Calculated properties

We ran vdW-DF3-opt1 on BaCuO2SeSr [I4/mmm] and found that its density of states within about 0.4 eV of the Fermi energy is 0.344 states/eV per atom.
We ran r²SCAN on CdCu2S2Se2Sn [C2] and found that its theoretical density is 5.281 g/cc, its avg. NN distance r_NN is 2.381 Å, its cell length a is 12.51 Å, its b is 5.706 Å, its unit cell dimension c is 5.722 Å and its conventional-cell β is 116.7 deg.
We ran GGA-PBEsol on AsKSSe [Cc] and found that its m_e* is 0.65 m0.
We ran GGA-PBEsol on CFO3RbTl2 [P2_1/m] (remark: doubtful) and found that its harmonic mean of the directional hole effective masses is 3.609 m0.
We ran r²SCAN+D4 on CaCsP [P4/nmm] (+1% (001) biaxial strain, out-of-plane dimension fixed) and found that its E_strained − E_unstrained is 1.280 meV/atom and its mean in-plane stress σ_∥ (positive = tensile) is 0.581 GPa.
When SrTl2P2 [P63/mmc] is calculated with PET-OMAD-S (machine-learned potential), the average volume per atom is 27.2 Å³/atom.
When calcium pyrotantalate [Fd-3m] is calculated with vdW-DF-cx, the calculated minimum direct band gap is 2.231 eV.
We ran GGA-PBEsol on ordered BaSn0.5Ge0.5 [Amm2] ((001) plane strained biaxially by +2.25%) (remark: without LO-TO splitting) and found that its maximum zone-center phonon frequency (no LO-TO splitting) is 159 cm^-1.